First-principles data

ZnCdSi2O6 in R3, at 10 GPa
functional: PET-MAD-S 1.6 (machine-learned potential)
volume: 9.2 Å³ per atom

orthorhombic PtNiCu2Al4 in Pmmm, under biaxial strain of -1% in the (001) plane
functional: PET-OMat-S (machine-learned potential)
energy relative to the unstrained cell: 0.754 meV/atom
mean in-plane stress, positive in tension: -0.884 GPa